Computed values

At the ωB97M-V without VV10//ωB97X-D3(BJ) level, gaseous WOCl4(thf) (name: tetrachlorooxo(tetrahydrofuran)tungsten) shows a dipole moment of 5.68 D.
At the r2SCAN meta-GGA level, a Ga atom (with a share of the trapped electrons; neighbours O at 1.88, 1.91 and 1.96 Å; nearest metal Zn at 2.36 Å; 3.47 Å from the defect) at interstitial H (charge -1; as a hydroxyl; nearest metals Zn at 2.2 Å, Ga at 2.6 Å, Ga at 2.7 Å, Ga at 2.8 Å and Ga at 2.9 Å) in amorphous Ga-Zn oxide (Ga:Zn = 5:1) (remark: not checked against measurements; a learned potential made the glass; metals trap two of the electrons; includes a lasting rearrangement of the glass; without the cell's charged background, about 0.2 eV higher per unit of positive charge; with the core hole its sign may differ) shows a Ga 1s XPS binding energy shift (initial-state approximation) referenced to the mean of all Ga sites in the defect-free film of -0.22 eV and an initial-state Ga 1s core-level binding energy shift relative to the same atom in the defect-free structure of -0.44 eV.
According to r2SCAN meta-GGA, diffusion of the interstitial F along the coincidence interface of Al3Sc(111) with O-terminated α-quartz SiO2(0001) (matched at 3:4 surface cells, rotated by 30°, SiO2 strained by 1.7% and 1.7%) (remark: this method missed its lab check; an idealized interface; a lower structure may exist) has a diffusion barrier along [10-1] of 2.09 eV, a diffusion barrier along [-12-1] of 2.09 eV, an excess migration barrier over bulk for the easiest direction of 1.50 eV and a migration barrier in the easiest direction minus the bulk's, plus the segregation energy of -2.12 eV.
At the rev-vdW-DF2 level, the reaction Ni(CH2CHCH2)(Cp)* → Ni(Cp)* + CH2CHCH2* on Ni-terminated δ-Ni2Si(100) (axes b < a < c) precovered with 3.8 Cl per nm² (1.05 nm² cell) (remark: the barrier may be too high, as the path starts above the reactants' lowest state; the layer rearranges into a higher form than its reference, and a lower one may exist) shows a Ni–C distance in the transition state, breaking bond of 3.00 Å, a ν‡ (magnitude of the imaginary frequency, fixed slab) of 65 cm⁻¹, a net QTAIM charge on the adsorbate in the transition state of -0.19 e and a zero-point energy contribution to the forward activation barrier of -0.06 eV.
According to r2SCAN meta-GGA, Be on Si's site next to Mg on Si's site in 4H-SiC (P63mc) (on the hexagonal site of Si and the hexagonal site of Si, net spin 1 μB at charge -1 and 0 μB at charge -2, in a metastable form at charge -2) (remark: the spin is unsure; such values missed their lab check) has a PL FWHM (0 K, electron capture, initial charge -1) of 0.36 eV and a luminescence band width at 0 K for capture of a hole by the defect with charge -2 of 0.28 eV.
At the LAK on r2SCAN geometries level, a hydroxyl's H at two interstitial H from a split H2 (charge 0) in amorphous indium zinc oxide with an atomic In:Zn ratio of 2:1 (remark: such values missed their lab check, which had only other elements; a learned potential made the glass) shows a ²H quadrupole coupling e²qQ/h (C_Q), average magnitude over 4 sites of 0.212 MHz, a ²H quadrupole coupling e²qQ/h (C_Q), smallest magnitude among 4 sites of 0.167 MHz, a highest absolute value of C_Q(²H) across 4 sites of 0.270 MHz and a standard deviation (1σ) of the magnitude of the ²H quadrupolar coupling constant C_Q over 4 sites of 0.043 MHz.
According to DD-PBE0 on r2SCAN geometries, an extra Sn atom in amorphous SiO2 with one OH group to six Si (charge +2, Fermi level at mid-gap, mean over cells' lowest sites) (remark: not checked against measurements; the glass is a bond-switching model) has a solution energy relative to an isolated Sn atom of -1.96 eV.
At the HSE06 on r2SCAN geometries level, an O atom (bonded to 1 In, 1 Ga and 1 Zn; 2.78 Å from the defect) at an O vacancy holding two H (charge +2; as one H on metal and a hydroxyl; the missing O was bonded to 2 Ga and 1 Zn; nearest metals Ga at 1.6 Å, Zn at 2.7 Å, Ga at 2.8 Å, Ga at 2.8 Å and Ga at 3.1 Å) in amorphous 1:2:1 indium-gallium-zinc oxide (remark: such values missed their lab check; a learned potential made the glass) shows a NQCC C_Q for ¹⁷O of 3.66 MHz.
At the r2SCAN on HSE06 geometries level, Ag at an interstitial site in β-trisilicon tetranitride (No. 176) (charge -2, spin 1/2, about Cs symmetry, nucleus: N with 3 Si at 1.73 to 1.77 Å, 3.38 Å from the atom with the most spin, mean of 2 alike) (remark: this charge is never the stable one) shows a CQ(¹⁴N) of -2.28 MHz and a Voronoi spin population of the atom of 0.026 electrons.
According to PBEsol on r2SCAN+rVV10 geometries, a short-circuited TiN(111)/Al0.67Sc0.33N(0001)/TiN(111) capacitor with a wurtzite film and Ti-terminated electrodes (8 cation planes thick, ordered alloy with zigzag chains of the rarer cation, rock-salt TiN strained to fit the film, abrupt single-domain model, with Nb in place of the metal of the electrode's first plane at its top interface, polarized away from the top interface) (remark: not checked against measurements; the electrode is strained by up to 5.6%) has a shift of the top interface's electron barrier from the unmodified interface's of -0.02 eV.
At the transition-state theory on r2SCAN+rVV10 level, the reaction NH2(g) + H* → NH3(g) (abstraction by a radical) at a surface C atom on H-passivated diamond(001) (2×1) (1.01 nm² cell) (remark: this method missed its lab check on barriers) shows a log10 r (r in s⁻¹ per free site), from the gas phase at 1 Torr and 700 °C of 3.6, a log10 r (r in s⁻¹ per free site), from the gas phase at 1 Torr and 900 °C of 3.7 and a log10 r (r in s⁻¹ per free site), from the gas phase at 1 Torr and 1100 °C of 3.8.
At the transition-state theory on rev-vdW-DF2//r2SCAN+rVV10 level, the reaction O-H* + O-Y(OH)2* → (O)2Y(OH)* + H2O (condensation; following O-H* + YCp3 → O-Y(C5H5)2* + CpH and then O-Y(C5H5)2* + H2O → O-Y(C5H5)(OH)* + CpH and then O-Y(C5H5)(OH)* + H2O → O-Y(OH)2* + CpH; the grafted Y is bonded to one O and two OH of the surface) on hydroxylated α-Al2O3(0001), with 15.3 bridging OH per nm² (1.37 nm² cell) (remark: not checked against measurements; the products lie above the transition state) shows a lg(k/s⁻¹) for passage through the transition state at 100 °C of 5.0, a lg(k/s⁻¹) for passage through the transition state at 200 °C of 6.6, a lg(k/s⁻¹) for passage through the transition state at 300 °C of 7.6 and a lg(k/s⁻¹) for passage through the transition state at 400 °C of 8.3.
According to transition-state theory on HSE06-D3(BJ)//r2SCAN+rVV10 with a ωB97M-V cluster correction, the reaction O-H* + O-Sn(NMe2)3* → (O)2Sn(NMe2)2* + HNMe2 (later ligand exchange; following O-H* + Sn(NMe2)4 → O-Sn(NMe2)3* + HNMe2; the grafted Sn is bonded to one O of the surface) on Si(100)-(2×1), with one OH and one H on each dimer, and every OH on the same side of the row (1.18 nm² cell) (remark: r2SCAN+rVV10 missed its lab check on barriers; may be largely strain) has a lg(k/s⁻¹) for passage through the transition state at 100 °C of 7.8, a lg(k/s⁻¹) for passage through the transition state at 200 °C of 8.8, a lg(k/s⁻¹) for passage through the transition state at 300 °C of 9.4 and a lg(k/s⁻¹) for passage through the transition state at 400 °C of 9.8.
At the HSE06 on r2SCAN geometries level, an O atom (bonded to 1 In and 3 Zn; 3.12 Å from the defect) at interstitial H (charge +1; as a hydroxyl; nearest metals Zn at 2.2 Å, Zn at 2.5 Å, In at 2.7 Å, In at 2.8 Å and Zn at 2.8 Å) in amorphous indium zinc oxide with an atomic In:Zn ratio of 1:3 (remark: such values missed their lab check; a learned potential made the glass) shows a NQCC C_Q for ¹⁷O of 3.94 MHz.
At the RPBE//rev-vdW-DF2 level, SiHCl3* scission to SiHCl2* + Cl* on Si-terminated CoSi2 (111) precovered by 3.4 C5H4Et (EtCp) nm⁻² (1.49 nm² cell) (remark: the layer has a lower arrangement that the search missed; the barrier may be too high, as the path starts above the reactants' lowest state; the barrier may be too low, as DFT didn't follow the whole path) shows a transition-state energy referenced to the vapour-phase reactant of 2.18 eV.
At the LAK on r2SCAN geometries level, an O atom (neighbours Ga at 1.88 Å (which has 4 O), Ga at 1.88 Å (4 O), Ga at 2.03 Å (5 O); 3.34 Å from the defect) at an O vacancy (charge 0; the missing O was bonded to 2 Ga and 2 Zn; nearest metals Zn at 2.1 Å, Ga at 2.2 Å, Ga at 2.2 Å, Zn at 2.3 Å and Ga at 3.5 Å) in amorphous gallium zinc oxide with an atomic Ga:Zn ratio of 2:1 (remark: such values missed their lab check; a learned potential made the glass) shows a NQCC C_Q for ¹⁷O of 5.36 MHz and an asymmetry parameter of the nuclear quadrupole interaction of 0.13.
At the PBEsol on r2SCAN geometries level, vacancy-assisted Ru migration in titanium trialuminide (TiAl3) (No. 139) (starting from Ru on Al's site and a vacancy of Al, whose lowest pair has Ru moved to Ti's site) (remark: the same calculation in r2SCAN missed its lab check; an upper bound) shows an activation energy for diffusion with a frozen-in vacancy concentration of 0.69 eV.
At the LAK on r2SCAN geometries level, an O atom (bonded to 2 Ga and 1 Zn; 2.68 Å from the defect) at an O vacancy (charge 0; the missing O was bonded to 2 In and 1 Zn; nearest metals In at 1.7 Å, In at 1.9 Å, Zn at 2.0 Å, Zn at 2.9 Å and Ga at 3.6 Å) in amorphous 2:1:2 indium-gallium-zinc oxide (remark: such values missed their lab check; a learned potential made the glass) shows a NQCC C_Q for ¹⁷O of 5.85 MHz.
According to DD-PBE0 on r2SCAN geometries, a single Ir impurity in OSG (SiCOH) with a CH3/Si ratio of 1 (charge 0, mean over cells' lowest sites) (remark: not checked against measurements; the glass is a bond-switching model) has a solution energy relative to an isolated Ir atom of -1.99 eV.
At the HSE06+rVV10 on r2SCAN+rVV10 geometries level, single Hf atom on Te-deficient freestanding monolayer 1H-MoTe2, one Te atom removed from the top surface (remark: the same calculation in r2SCAN+rVV10 missed its lab check) shows a binding energy at the most stable site, relative to the free atom (positive = bound) of 7.52 eV, a transition-state energy for penetration relative to the free atom of -5.91 eV, an energy at the most stable site relative to an adatom on the pristine sheet of -5.30 eV and a transition-state energy of through-layer migration, adatom on the pristine layer as reference of -3.70 eV.
According to HSE06 hybrid DFT, H_i defect in amorphous In-Sn-Zn oxide, cation ratio In:Sn:Zn = 1:1:1 (150-atom sample no. 3) (remark: a learned potential made the glass; not checked against measurements; the RPA puts such levels lower in energy) has a depth of the (+1/-1) level below the conduction band edge with each charge state at its most stable site and only the hydride counted at -1 of -1.13 eV and an energy separation EC − ET for the +1/-1 transition between the lowest-energy sites of the two charge states of -0.41 eV.
At the HSE06 on r2SCAN geometries level, an In atom (bonded to 4 O; to 5 O without the defect; 2.81 Å from the defect) at an O vacancy holding one H (charge +1; as H on metal; the missing O was bonded to 2 In and 2 Ga; nearest metals Ga at 1.9 Å, Ga at 2.4 Å, In at 2.4 Å, In at 2.8 Å and In at 3.4 Å) in amorphous 2:3:1 indium-gallium-zinc oxide (remark: such values missed their lab check, which had only other elements; a learned potential made the glass) shows a C_Q (e²qQ/h) of ¹¹⁵In of 570 MHz.
At the harmonic transition-state theory on r2SCAN+rVV10//rev-vdW-DF2 level, the reaction Cu(P(CH3)3)(acac)* → Cu(acac)* + P(CH3)3* on Al-terminated θ-CuAl2(001) precovered with 16.4 H per nm² (1.83 nm² cell, acac: acetylacetonate) (remark: the same calculation in rev-vdW-DF2 missed its lab check on clean surfaces' barriers; the saddle has no imaginary mode on a rigid slab; the surface itself rearranges; the layer rearranges into a higher form than its reference, and a lower one may exist; may include a further rebuilding of the surface; may be too fast, as any rise to the separated fragments isn't counted) shows a log10 of the reactive uptake coefficient at 300 °C, excluding site blocking by the layer of 0.0.
According to ωB97X-D3(BJ), the gas-phase abstraction Zn(C2H5)2 + NH2 → Zn(C2H4)(C2H5) + NH3 has an entropy of reaction at 298 K and 1 bar of 0.4 J/(mol K) and a ΣZPE(products) − ΣZPE(reactants) of 2.5 kJ/mol.
According to optB86b-vdW, a vertical heterostructure of one PtS2 monolayer on one polar α-In2Se3-type Ga2Te3 monolayer (2×2 on √3×√3 cells, rotated by 30°, the polar layer strained to fit, the polar layer's dipole towards PtS2, which lies on its fourfold side) (remark: not checked against measurements; rough, as the gap is nearly or fully closed; sensitive to the choice of valence shells) has an interlayer E_bind of 17.29 meV/Å² and an interlayer gap Δz between the interfacial atomic planes of 3.430 Å.
At the r2SCAN meta-GGA level, an O atom (bonded to 3 In; 2.92 Å from the defect) at an O vacancy (charge +2; the missing O was bonded to 3 In and 1 Zn; nearest metals Zn at 2.1 Å, In at 2.5 Å, In at 2.6 Å, In at 2.8 Å and Zn at 3.1 Å) in amorphous 5:1:3 indium-gallium-zinc oxide (remark: not checked against measurements; a learned potential made the glass; includes a lasting rearrangement of the glass; without the cell's charged background, about 0.2 eV higher per unit of positive charge; with the core hole its sign may differ) shows an O 1s XPS binding energy shift (initial-state approximation) referenced to the mean of all O sites in the defect-free film of -0.54 eV and an initial-state O 1s core-level binding energy shift relative to the same atom in the defect-free structure of -0.29 eV.
According to ωB97X-D3(BJ), the transition state of the gas-phase protolysis MoH2(EtCp)2 + N2H4 → MoH(NH2NH)(EtCp)2 + H2 (singlet path) has a length of the forming H–H bond of 1.57 Å and a Mayer bond order for the newly forming hydrogen–hydrogen bond of 0.20.
At the r2SCAN meta-GGA level, wurtzite GaN co-doped with Be (16.7% of cation sites) and Si (16.7% of cation sites) (stress-free, one quasi-random Ga32Be8Si8N48 cell, uniform polarization reversal through the layered hexagonal structure) (remark: not checked against measurements) shows a ferroelectric switching energy barrier of 491.2 meV per formula unit, a relative energy of the reversed state (initial state = 0, dopants not redistributed) of 0.2 meV per formula unit and a ½ΔP on switching, c-axis component of 141.7 μC/cm².
At the ωB97X-D3(BJ) level, the association complex formed by Al(C2H5)2Cl and Zn(C2H5)2 in the gas phase before they exchange ligands to yield Al(C2H5)3 and Zn(C2H5)Cl (singlet) shows an entropy relative to the separated reactants at 298 K and 1 bar of -194.8 J/(mol K), an additional inter-reactant Al–Zn bond distance of 2.47 Å, an Al-Zn Mayer bond order (extra bond between the reactants) of 0.16, an additional inter-reactant C–Zn bond distance of 2.25 Å, a C-Zn Mayer bond order (extra bond between the reactants) of 0.35 and a Hirshfeld fragment charge (first reactant) of -0.17 e.
At the TASK on r2SCAN geometries level, GaSb (F-43m) with Be on 6.25% of the Ga sites (1.1×10²¹ cm⁻³) (periodic array of neutral dopants, at the undoped r2SCAN+rVV10 lattice, no spin-orbit coupling) (remark: not checked against measurements) shows a depth of the Fermi level below the VBM of 0.406 eV and a depth of the Fermi level below the CBM of 1.386 eV.
At the G0W0@ωB97X-D3(BJ)//ωB97X-D3(BJ) level, gaseous W(vtms)(CO)4 (name: tetracarbonyl(vinyltrimethylsilane)tungsten) (remark: not checked against measurements) shows an electron binding energy of occupied level 19, numbered downward from the highest with degenerate levels taken together of 16.1 eV, an electron binding energy of occupied level 20, numbered downward from the highest with degenerate levels taken together of 16.7 eV, an electron binding energy of occupied level 21, numbered downward from the highest with degenerate levels taken together of 17.8 eV, an electron binding energy of occupied level 22, numbered downward from the highest with degenerate levels taken together of 18.3 eV, an electron binding energy of occupied level 23, numbered downward from the highest with degenerate levels taken together of 18.8 eV and an electron binding energy of occupied level 24, numbered downward from the highest with degenerate levels taken together of 19.4 eV.
According to r2SCAN meta-GGA, Re interstitial in a-Ti38B25N37 (relaxed from the largest voids, mean over sites) (remark: a learned potential made the glass) has an electrons lost by Re at the lowest-barrier hop's transition state (Bader analysis) of 0.20 e, a VB(Re) at the TS of the lowest-Ea hop of 18.0 Å^3, a μ(Re) at the saddle point, lowest-barrier hop of 0.1 Bohr magnetons and a nearest-neighbour distance of Re at the saddle point of the lowest-barrier hop of 1.99 Å.